ScNbAs (space group P4/nmm) by HSE06 => density of states within about 0.4 eV of the Fermi level 0.431 states/eV per atom
ordered AmAs₀.₂₅P₀.₇₅ (space group Pm3̄m) by PBEsol => bulk modulus 81 GPa
Zr₂RuGa₈ (space group P4/mmm) by r²SCAN => lattice constant a 4.149 Å, lattice constant c 10.82 Å
TiVMo₂N₄ (space group P6̄m2), sulfur dopant on a nitrogen site (next to 3 Mo and 3 V), sublattice concentration 1/16 by r²SCAN+SOC => substitution energy 1.67 eV
ordered Sn₀.₅Ge₀.₅S₀.₅Se₁.₅ (space group P2₁/m), nanosheet, 2 layers thick by rVV10 => ionization energy 5.96 eV
Au₆Cu₅In (space group P2/m) by r²SCAN => computed band gap 0.00 eV
Ba2MgZn3Ga4 (space group P-4m2), neutral Ba interstitial, 30-atom cell, from the pure elements by r²SCAN => formation energy 3.18 eV
Fe₂CoNi₃ (112̄0) (space group P3̄m1), slab thickness = 3.7 Å by PBEsol => density of states within about 0.2 eV of the Fermi level 1.272 states/eV per atom, spin polarisation near the Fermi level -71.67 %, largest spin moment on one atom 2.915 μB
CaNiPN (100) (space group P4/nmm), slab thickness = 10.9 Å by WC (remark: doubtful: it includes the strain energy of another functional's geometry) => surface energy 1.37 J/m2
Ca₂LaYGa₄SiGe₃ (space group Cm) by MACE-MPA-0 (machine-learned potential) => volume 22.6 Å³/atom
Ga₂AlN₃ (space group C222₁), neutral gallium vacancy (site 1 of 2), 48-atom supercell, elemental reference states by r²SCAN => formation energy 7.45 eV
CaZnAl, (100) film, about 9 Å thick (on the ordered crystal's own axes), with Mg for the outermost Al by r²SCAN => work function 3.69 eV
Fe3Co5Pd2 (space group P3m1), Al substituting for Fe (site 3 of 3), 16.7% Al by PBEsol+SOC => density of states within about 0.4 eV of the Fermi level 1.190 states/eV per atom, net spin moment of the cell 30.33 μB, largest spin moment on one atom 2.714 μB, largest orbital moment on one atom, in size 0.100 μB
α-lanthanum metaborate, aluminum dopant on a boron site (3-fold site), sublattice concentration 1/12 by HSE06 => lattice constant a 10.02 Å, lattice constant b 8.226 Å, lattice constant c 6.552 Å, mean distance from the doped site to its 3 nearest neighbours 1.710 Å, change in volume per atom 2.117 %
CuAsSe₂ (space group Pnma) by TASK => computed smallest direct gap 0.574 eV
PdSnSe₃ (space group P2₁/m) by rVV10 => bulk modulus 41 GPa